Simulation summary

Crystal  Symmetry  System  Functional  Remark  Result
MnCoO₄  #74  -  r²SCAN  -  volume per atom 10.4 A^3/atom
NaBa₃BiO₆  #167  -  HSE  -  calculated largest Eg near the Fermi energy 3.513 eV; calculated HOMO-LUMO gap 3.513 eV
Sc₄Pd₂NiZn  #166  V_Ni⁰, 32-atom supercell  r2SCAN+rVV10  -  mean density of states in a window of roughly ±0.4 eV centred on EF 0.681 states/eV per atom
Bi₂Si₃O₉  #176  Fe_Si, 1 of 6 replaced  GW (G0W0 from r2SCAN)  -  calculated HOMO-LUMO gap 2.378 eV
cubic Hf₃N₄  #220  V_N⁰, supercell size: 28 atoms, chemical potential limit: N-rich  DFT-LDA  doubtful: it includes the strain energy of another functional's geometry  defect formation energy 3.90 eV
TaMo  #139  Ti_Ta (8-fold site), 1 of 16 replaced  PET-OMAD-S (machine-learned potential)  -  substitutional energy 0.03 eV
Ru₂CoAl₂  #139  -  GGA-PBEsol  -  heat of formation -0.21 eV atom⁻¹
AlIn₄GaP₄As₂  #8  -  GGA-PBEsol  -  directionally averaged hole effective mass (harmonic mean) 0.120 mₑ; excess enthalpy over a mechanical mixture of Cm In₅GaP₄As₂ and Cm Al₅GaP₄As₂ 14.87 meV atom⁻¹
Sc4In2AlN7  Cm  neutral Sc vacancy (site 4 of 4), 42-atom cell, from the pure elements  HSE  doubtful: it includes the strain energy of another functional's geometry  defect formation energy 10.86 eV
Cd3Zn2S3Se2  Imm2  (100) surface, 4.0 Å film  HSE  -  calculated lowest direct bandgap 2.926 eV
L12 TiCo₃  #221  (311) slab, t_film = 5.3 Å  GGA-PBEsol  -  surface formation energy 3.02 J/m2
Co₈Si  #139  -  SevenNet-0 (machine-learned potential)  -  modulus of rigidity (Hill average) 66.28 GPa; Hill-averaged Young's modulus 180.0 GPa; single-crystal elastic constant C11 321.2 GPa; single-crystal elastic constant C12 127.7 GPa; single-crystal elastic constant C13 188.9 GPa; single-crystal elastic constant C33 250.1 GPa
TiCoNiZn  #119  (100) slab, t_film = 7.7 Å  HSE  -  mean density of states in a window of roughly ±0.2 eV centred on EF 0.485 states/eV per atom
RaCd2As2  P-3m1  (11-20) surface, 4.5 Å film  TM  doubtful: it includes the strain energy of another functional's geometry  surface formation energy 0.58 J/m2
Mg2YPd5  I4/mmm  neutral N interstitial, 32-atom cell  HSE  -  mean density of states in a window of roughly ±0.4 eV centred on EF 0.237 states/eV per atom
Re₂SSeTe₂  -  As_S in a sheet, 1 of 6 replaced  GGA-PBEsol  doubtful: the cell isn't fully relaxed  work function 4.96 eV
Hf3RhS6  R-3  (11-20) surface, 9.1 Å film  HSE  -  calculated bandgap energy 0.00 eV
RhPd₃Ge₄  #6  V_Pd⁰ (site 3 of 3), 32-atom supercell  GGA-PBEsol  -  mean density of states in a window of roughly ±0.4 eV centred on EF 0.289 states/eV per atom
Fe2Pt2Ni5  -  (100) film, about 12 Å thick (on the ordered crystal's own axes), with Co for the outermost Ni  HSE  -  mean density of states in a window of roughly ±0.2 eV centred on EF 0.324 states/eV per atom; spin polarization near EF -26.03 %; maximum site-projected spin moment 3.319 μB
CaIrAl₄Si₂  #123  -  r²SCAN  -  cell length a 4.141 Å; c 8.380 Å
Mg₂Pb₃S₄Se  #166  -  GGA-PBEsol  -  directionally averaged hole effective mass (harmonic mean) 0.272 mₑ; modulus of rigidity (Hill average) 32.54 GPa; Hill-averaged Young's modulus 83.56 GPa; single-crystal elastic constant C11 98.43 GPa; single-crystal elastic constant C12 41.89 GPa
Ba₃TiFe₂O₉  #164  -  r²SCAN  -  maximum site-projected spin moment 3.449 μB
CaFePC  #129  -  HSE  -  mean density of states in a window of roughly ±0.4 eV centred on EF 0.243 states/eV per atom; spin polarization near EF -6.96 %; maximum site-projected spin moment 2.497 μB
Cs6P2Se5S  Cm  -  r²SCAN  -  excess enthalpy over a mechanical mixture of R3m Cs₃PS₃ and R3m Cs₃PSe₃ 0.843 meV atom⁻¹